Computed values

Formula, Symmetry, Case, Functional, Remark, Result
rhombohedral Al3GaBAs5, R3m, -, GFN1-xTB (tight binding), -, lowest optical phonon at the zone centre (negative if imaginary) 29.54 cm⁻¹
tetragonal iron disilicide (FeSi2), I4/mcm, -, BLYP+SOC, not the ground state, "density of states within about 0.2 eV of the Fermi level 0.430 states/eV per atom; largest spin moment on one atom 0.983 μB; largest orbital moment on one atom, in size 0.013 μB"
CsYTe2, P-3m1, -, PET-OMat-S (machine-learned potential), without LO-TO splitting, highest zone-center phonon frequency 171 cm⁻¹
paramontroseite vanadium dioxide, -, +1.2% (010) biaxial strain, PBEsol+DMFT, -, largest lasting moment of a d shell in the paramagnet 0.715 μB; largest instantaneous moment of a d shell 1.586 μB; mass enhancement of the quasiparticles 2.158
tetragonal CuRu2NbW2, P4mm, -, PBEsol, -, resistivity at 300 K 31.9 μΩ cm
cubic Fe7Mn, Fm-3m, at the lattice parameters of MnNi7, r2SCAN, -, net magnetic moment 2.74 μB per atom
cubic GaCo2Zn, Fm-3m, -, PBEsol+DMFT, -, largest lasting moment of a d shell in the paramagnet 0.168 μB; largest instantaneous moment of a d shell 1.363 μB; mass enhancement of the quasiparticles 1.516
tetragonal Co2ZrCa, P4/mmm, -, PBEsol, doubtful, density of states within about 0.2 eV of the Fermi level 0.623 states/eV per atom; mean Fermi velocity 2.733 10⁵ m/s
hexagonal CrGe2, P6222, -, HSE06, without LO-TO splitting, highest zone-center phonon frequency 314 cm⁻¹
tetragonal Sn2CaS3, I4/mmm, under uniaxial strain of +1.5% in the [100] direction, PET-OMAD-S (machine-learned potential), -, volume 23.5 Å³ per atom
hexagonal magnesium nitride (Mg3N2), P63/mmc, +1% (0001) biaxial strain, SCAN+rVV10, -, "energy relative to the unstrained cell 2.174 meV/atom; mean in-plane stress, positive in tension 2.914 GPa"
tetragonal Na2FrAsS4, I-42m, -, r²SCAN+D3(BJ), -, calculated smallest direct gap 2.505 eV
LaAuSn, P63mc, +2% biaxial strain in the (0001) plane, r²SCAN+D3(BJ), "doubtful: the average over energy may be far from the value at the Fermi level itself, and can even change the other way", density of states within about 0.2 eV of the Fermi level 0.205 states/eV per atom
trigonal Ga2Li2ScCa, P-3m1, +4.5% (0001) biaxial strain, PET-OMat-S (machine-learned potential), -, lowest optical phonon at the zone centre (negative if imaginary) 66.47 cm⁻¹
V3Ru, Pm-3n, on the lattice of V3Co, PBEsol, -, resistivity at 300 K 23.5 μΩ cm
Pb2Sb2O7, C2/m, -, PBEsol, -, elastic Debye temperature 163.5 K